DD-r²SCAN predicts that As on Si's site next to B on C's site in 4H-SiC (P63mc) (in its lowest form at each charge) (remark: not checked against measurements) has a lowest principal elastic dipole moment at charge 0 (positive sign: defect expands the lattice) of 9.3 eV, an intermediate eigenvalue of the elastic dipole tensor in charge state 0 (positive for lattice expansion) of 10.0 eV and a maximum eigenvalue of the elastic dipole tensor P_ij for q = 0 (positive = expansive) of 10.2 eV.

DFT (r2SCAN) gives an O atom (bonded to 2 Ga and 1 Zn; 2.85 Å from the defect) at an O vacancy (charge +2; the missing O was bonded to 3 Ga; nearest metals Ga at 1.9 Å, Ga at 2.6 Å, Ga at 2.8 Å, Ga at 3.0 Å and Ga at 3.0 Å) in a-Ga-Zn-O (cation ratio Ga:Zn = 5:1) (remark: such values missed their lab check; a learned potential made the glass; includes a lasting rearrangement of the glass) a C_Q(¹⁷O) of 5.69 MHz and an EFG asymmetry parameter η of 0.32.

PBEsol on HSE06 geometries gives Sb replacing N in aluminium nitride (charge +3, spin 3/2, about C3v symmetry, nucleus: Sb with 4 Al at 2.54 to 2.55 Å, part of the defect and with the most spin) (remark: the ground state is unsure; the isotropic part lacks core polarization; in a test radical the isotropic part was over 25% off the all-electron value) an isotropic ¹²¹Sb hyperfine coupling constant of 150 MHz and an axial component (A∥ − A_iso)/2 of the antimony-121 hyperfine tensor of -8.54 MHz.

harmonic transition-state theory on RPBE//rev-vdW-DF2 predicts that the reaction TiCpCl3* + SiH3* → TiCpCl2* + SiH3Cl* on Si/Ti-terminated C54-TiSi2(131) (axes a < b < c) (remark: a much lower path may exist) has a log10 of the forward reaction rate per site in s⁻¹ at unit coverages and 200 °C of -7.1, a log10 of the forward reaction rate per site in s⁻¹ at unit coverages and 300 °C of -3.7, a log10 of the forward reaction rate per site in s⁻¹ at unit coverages and 400 °C of -1.3 and a common logarithm of the rate constant of the back reaction in s⁻¹ per site, at 300 °C and unit coverages of -8.7.